{"compound": "Mg2SiGeAs4", "space_group": "I-4", "method": "PET-OMAD-S (machine-learned potential)", "bulk modulus K [GPa]": 57}
{"compound": "Ba2IrZnO6", "space_group": "Fm-3m", "method": "GGA-PBEsol", "remark": "not the ground state", "single-crystal elastic constant C44 [GPa]": 77.62, "maximum spin magnetic moment on a single atom [μB]": 1.095, "polycrystalline Poisson's ratio ν (Hill average)": 0.312, "polycrystalline longitudinal elastic wave velocity v_l [km/s]": 5.260, "isotropic aggregate V_S [km/s]": 2.752, "elastic Debye temperature θ_D [K]": 389.7}
{"compound": "Ge4TeSeS4", "space_group": "P1", "method": "GGA-PBEsol", "bulk modulus K [GPa]": 9}
{"compound": "trigonal Sr2CaO3", "space_group": "P-3m1", "method": "SOGGA", "single-crystal elastic constant C13 [GPa]": 60.37, "single-crystal elastic constant C33 [GPa]": 182.7, "single-crystal elastic constant C44 [GPa]": 69.30, "polycrystalline Poisson's ratio ν (Hill average)": 0.236, "polycrystalline longitudinal elastic wave velocity v_l [km/s]": 6.317, "isotropic aggregate V_S [km/s]": 3.711}
{"compound": "cubic Ti2NiAg", "space_group": "Fm-3m", "method": "LDA", "V/N [Å³ per atom]": 14.5}
{"compound": "trigonal Pt3SeS3Te2", "space_group": "P3m1", "system": "+1.2% biaxial strain in the (0001) plane", "method": "HSE06+D3(BJ)", "V/N [Å³ per atom]": 19.0}
{"compound": "B6P2AsSb3", "space_group": "P3m1", "method": "r²SCAN+D3(BJ)", "average electron effective mass [m_0]": 0.39}
{"compound": "tetragonal Mg2LiInS4", "space_group": "I-42m", "method": "MACE-MPA-0 (machine-learned potential)", "single-crystal elastic constant C44 [GPa]": 30.15, "polycrystalline Poisson's ratio ν (Hill average)": 0.312, "polycrystalline longitudinal elastic wave velocity v_l [km/s]": 5.270, "isotropic aggregate V_S [km/s]": 2.757, "elastic Debye temperature θ_D [K]": 321.8}
{"compound": "trigonal Ga4Al4TeSe7", "space_group": "P3m1", "system": "-1% uniaxial strain along [11-20]", "method": "PET-MAD-S 1.6+D3(BJ) (machine-learned potential)", "remark": "without LO-TO splitting", "ω_max(Γ) [cm⁻¹]": 442}
{"compound": "monoclinic Ga3BNSb3", "space_group": "Cm", "method": "LDA", "DOS near E_F (about ±0.2 eV) [states/eV per atom]": 0.250}
{"compound": "orthorhombic BaMg2SeS2", "space_group": "Immm", "method": "HISS", "calculated band gap [eV]": 3.10}
{"compound": "tetragonal Mg2LaPd2", "space_group": "I4/mmm", "method": "rVV10", "DOS near E_F (about ±0.2 eV) [states/eV per atom]": 0.489}